Within DFT (r2SCAN), BaMg2P2O8 (R-3) is found to have a mean Bader charge (Ba) of 1.71 e, a mean Bader charge (Mg) of 1.77 e, a mean Bader charge (P) of 3.87 e and a mean Bader charge (O) of -1.62 e.

COS (R3m) was studied in r2SCAN+rVV10, where its hole mass (in the ab plane) equals 3.5 m_e and its hole mass (along c) equals 4.3 m_e.

Ca5(PO4)3 (P63/m) was studied in DFT (r2SCAN), where its volume equals 13.3 Å³ per atom.

AgLi2SbBr6 (R3) was studied in hybrid DFT (HSE06), where its calculated band gap equals 3.20 eV.